Q: What does r2SCAN+rVV10 give for the etch step (*Si)(*SiH)2SiH + HBr(g) → (*SiH)2SiHBr + *SiH (HBr breaking the Si-Si back bond) on Si(110) with a monolayer of H (one on each outermost Si atom) (periodic slab with a lateral area of 1.25 nm²)?
A: The interatomic distance between the newly bonded Si and Br atoms in the product is 2.25 Å and the interatomic distance between the newly bonded Si and H atoms in the product is 1.49 Å.